| Crystal | Symmetry | Functional | DOS at E_F with SOC [per eV per atom] |
|---|---|---|---|
| Pb1 Pd5 Si1 | P4/mmm | DFT-r2SCAN | 0.15 |